## rhombohedral PbInRh3S2 [R-3m, No. 166]
r²SCAN results
density of states within about 0.4 eV of the Fermi level: 0.302 states/eV per atom

## tetragonal WNaKO2F4 [P4/nmm, No. 129]
HSE results
computed widest gap near the Fermi level: 4.140 eV
computed gap between filled and empty levels: 4.140 eV